DD-r2SCANH run on beta-germanium nitride in P63/m, No. 176, [1-100]–[11-20] shear strain: +2.4% finished: calculated band gap = 4.36 eV